{"compound": "α-Al2O3", "space_group": "R-3c", "system": "Cl on O's site next to Ge on Al's site, charge -1, spin 1/2, about C1 symmetry, nucleus: Cl with 3 Al at 2.12 to 2.22 Å and 1 Ge at 2.65 Å, part of the defect, 2.65 Å from the atom with the most spin", "method": "HSE06 hybrid DFT", "remark": "the sign means little, as η is near 1", "quadrupole coupling eQVzz/h of ³⁵Cl [MHz]": 16.9, "field-gradient asymmetry η": 0.92}
{"compound": "4H-silicon carbide", "system": "chlorine dopant on a carbon site next to a nitrogen interstitial, 4H polytype, charge -1, spin 1/2, on the hexagonal site of C, about Cs symmetry, nucleus: Cl with 3 Si at 1.94 to 2.41 Å and 1 N at 2.16 Å, part of the defect, 1.94 Å from the atom with the most spin", "method": "r2SCAN on HSE06 geometries", "quadrupole coupling eQVzz/h of ³⁵Cl [MHz]": -12.8, "net spin on the atom (in its Voronoi cell) [electrons]": 0.012}